First-principles data

1. the gas-phase reaction MgCl(SMe) → MgCl + SMe: PBE0-D3(BJ) Mg-S internuclear distance to the outgoing ligand in the undissociated reactant 2.275 Å, total bond order to the leaving ligand (Wiberg-Mayer analysis) 0.51, relaxed force constant (1/compliance constant) of the scissile bond 170 N/m, Bader charge of the leaving ligand in the reactant -0.78 e, electronic dissociation energy with fragments kept at their geometries in the reactant 306 kJ mol⁻¹